First-principles data

ZrTa2C3 (space group C2/c)
functional: TM
remark: doubtful: it includes the strain energy of another functional's geometry
E_form: -0.8 eV atom⁻¹

Pd3Ni4 (space group R3m), (11-20) surface plane, 5.2 Å slab
functional: r²SCAN
work function: 4.5 eV